Calculated properties

Cu$_2$Sb$_2$S$_5$ [#12], ultrathin sheet, thickness 1 layer by rVV10 => DOS within ~0.2 eV of E$_F$ 0.600 states/eV per atom
FeRhCoGa [#216], Zn on the Ga site, 1 out of 8 by PBEsol+DMFT => largest screened d-shell local moment in the paramagnetic phase 2.779 μ_B, largest instantaneous d-electron local moment 2.945 μ_B